Calculated properties

According to HSE06, tetragonal Mg4Sc6HfZr (space group I4/mmm) has a transverse speed of sound in a polycrystal of 3.215 km/s and an elastic Debye temperature of 369.2 K.
According to MACE-MPA-0 (machine-learned potential), monoclinic Ir2NiRu5Cu4 (space group Cm) has a transverse speed of sound in a polycrystal of 2.941 km/s and an elastic Debye temperature of 412.3 K.
At the MACE-MPA-0 (machine-learned potential) level, orthorhombic Fe4Pd3Pt2 (space group Imm2) shows a transverse speed of sound in a polycrystal of 2.466 km/s and an elastic Debye temperature of 339.1 K.
At the PBEsol level, rhombohedral Ca4AgAu2Bi (space group R-3m) shows a transverse speed of sound in a polycrystal of 1.530 km/s and an elastic Debye temperature of 173.8 K.
At the PBEsol level, HfSn2GeO8 (space group Immm) shows a transverse speed of sound in a polycrystal of 3.563 km/s and an elastic Debye temperature of 523.6 K.
According to PET-OMat-S (machine-learned potential), monoclinic Cd3ZnTe3Se (space group Cm) has a transverse speed of sound in a polycrystal of 1.697 km/s and an elastic Debye temperature of 176.7 K.
At the PET-OMAD-S (machine-learned potential) level, orthorhombic NbVMoAl (space group Ama2) shows a transverse speed of sound in a polycrystal of 3.148 km/s and an elastic Debye temperature of 423.7 K.
According to SevenNet-l3i5 (machine-learned potential), monoclinic Sr2SnRuO6 (space group C2/m) has a transverse speed of sound in a polycrystal of 2.777 km/s and an elastic Debye temperature of 393.3 K.
According to PET-OMAD-S (machine-learned potential), monoclinic CdHgMg4S4Se2 (space group Pm) has a transverse speed of sound in a polycrystal of 1.996 km/s and an elastic Debye temperature of 230.6 K.
According to MACE-MPA-0 (machine-learned potential), orthorhombic V4Ni2Pd (space group Cmmm) has a transverse speed of sound in a polycrystal of 3.164 km/s and an elastic Debye temperature of 448.1 K.
At the MACE-MPA-0 (machine-learned potential) level, monoclinic W3SeO12 (space group C2) shows a transverse speed of sound in a polycrystal of 3.399 km/s and an elastic Debye temperature of 493.4 K.
At the PET-OMat-S (machine-learned potential) level, monoclinic Ru2PdNiSiGe3 (space group Cm) shows a transverse speed of sound in a polycrystal of 2.732 km/s and an elastic Debye temperature of 371.2 K.
According to PET-OMat-S (machine-learned potential), Co4NiPt4Cu (space group Cm) has a transverse speed of sound in a polycrystal of 2.202 km/s and an elastic Debye temperature of 312.1 K.
According to MACE-MPA-0 (machine-learned potential), monoclinic Sc3HfTiN4 (space group C2/m) has a transverse speed of sound in a polycrystal of 3.563 km/s and an elastic Debye temperature of 509.8 K.
At the PET-OMat-S (machine-learned potential) level, tetragonal Nb4Si4BiSb3 (space group I4mm) shows a transverse speed of sound in a polycrystal of 3.287 km/s and an elastic Debye temperature of 406.7 K.
At the EAM (force field) level, orthorhombic Cu3Ag2Al4 (space group Imm2) shows a transverse speed of sound in a polycrystal of 2.486 km/s and an elastic Debye temperature of 335.1 K.
According to SevenNet-l3i5 (machine-learned potential), tetragonal V2CoNi5 (space group I4/mmm) has a transverse speed of sound in a polycrystal of 2.871 km/s and an elastic Debye temperature of 430.5 K.
At the PBEsol level, tetragonal PtRhNiAl3 (space group I4/mmm) shows a transverse speed of sound in a polycrystal of 2.962 km/s and an elastic Debye temperature of 419.4 K.
According to MACE-MPA-0 (machine-learned potential), tetragonal Ti2MoWCo6Pt6 (space group I-42m) has a transverse speed of sound in a polycrystal of 2.674 km/s and an elastic Debye temperature of 370.1 K.
According to PET-OMat-S (machine-learned potential), orthorhombic La2Pd2SiGe3 (space group Amm2) has a transverse speed of sound in a polycrystal of 2.211 km/s and an elastic Debye temperature of 267.0 K.
According to EAM (force field), orthorhombic Ti2W10AlCu3 (space group Fmm2) has a transverse speed of sound in a polycrystal of 2.662 km/s and an elastic Debye temperature of 351.5 K.
According to PET-OMAD-S (machine-learned potential), Y2Ru4BCP2 (space group C2/m) has a transverse speed of sound in a polycrystal of 3.138 km/s and an elastic Debye temperature of 430.0 K.
According to PBEsol, rhombohedral Nb6Mo6Pb2SiGe (space group R3) has a transverse speed of sound in a polycrystal of 3.129 km/s and an elastic Debye temperature of 407.9 K.
According to PET-MAD-S 1.6 (machine-learned potential), BaSrCa4P4 (space group C2/m) has a transverse speed of sound in a polycrystal of 2.876 km/s and an elastic Debye temperature of 306.9 K.